Computed values

We ran PBEsol on HSE06 geometries on substitutional hafnium on the aluminum site (Hf(Al)) in wurtzite AlN (#186) (charge 0, spin 1/2, about Cs symmetry, nucleus: Al with 4 N at 1.87 to 1.90 Å, 5.33 Å from the atom with the most spin, mean of 2 alike) (remark: the isotropic part lacks core polarization) and found that its isotropic ²⁷Al HFCC is 30.9 MHz and its axial part b of the aluminum-27 hyperfine interaction (A∥ = A_iso + 2b) is 0.98 MHz. We ran HSE06 hybrid DFT on substitutional carbon on the aluminum site next to substitutional gallium on the aluminum site (C(Al)–Ga(Al)) in alpha-Al2O3 (charge 0, spin 1/2, about C1 symmetry, nucleus: Al with 6 O at 1.75 to 2.17 Å, 3.15 Å from the atom with the most spin, mean of 2 alike) (remark: this charge is never the stable one; the isotropic part lacks core polarization) and found that its isotropic ²⁷Al HFCC is 14.2 MHz and its axial part b of the aluminum-27 hyperfine interaction (A∥ = A_iso + 2b) is 1.39 MHz. We ran HSE06 hybrid DFT on Al on Hf's site next to interstitial H in HfO2 (Pca21) (charge +1, spin 1/2, about C1 symmetry, nucleus: Al with 5 O at 1.85 to 1.97 Å and 1 H at 2.12 Å, part of the defect, 2.47 Å from the atom with the most spin) (remark: a lower, rearranged state exists; the electron may be partly the host's own; the isotropic part lacks core polarization) and found that its isotropic ²⁷Al HFCC is -8.37 MHz and its axial part b of the aluminum-27 hyperfine interaction (A∥ = A_iso + 2b) is 0.80 MHz. When substitutional aluminum on the zirconium site next to substitutional tantalum on the zirconium site (Al(Zr)–Ta(Zr)) in monoclinic ZrO2 (#14) (charge +1, spin 1/2, about C1 symmetry, nucleus: Al with 6 O at 1.85 to 2.07 Å, part of the defect, 2.07 Å from the atom with the most spin) is calculated with r2SCAN on HSE06 geometries (remark: a lower, rearranged state exists; the isotropic part lacks core polarization), the isotropic ²⁷Al HFCC is -17.3 MHz and the axial part b of the aluminum-27 hyperfine interaction (A∥ = A_iso + 2b) is 0.71 MHz.